We ran DD-r²SCAN on the titanium-nitrogen pair (Ti_Hf–N_O) in baddeleyite-type HfO₂ (in its lowest form at each charge) (remark: not checked against measurements) and found that its trap level Et − Ev (3+/2+) is 1.92 eV, its rate of change with pressure of ET − EV for the (+3/+2) level is -11 meV/GPa and its pressure dependence of the (+3/+2) level depth below EC, d(EC − ET)/dP is 19 meV/GPa.